antiparallel bilayer of MgCl2 on SnS2 with its upper layer shifted 7/12 of the cell's long diagonal from AbC CbA stacking, sites lettered from the bottom, anions in capitals, strained to a common lattice, AbC AcB is at 1/3 / r2SCAN+rVV10 (remark: not checked against measurements) / stacking energy with respect to AbC AcB 6.64 meV per unit cell / interlayer spacing d (between the facing atomic planes) 3.204 Å / potential step (top vacuum minus bottom vacuum) 85.3 mV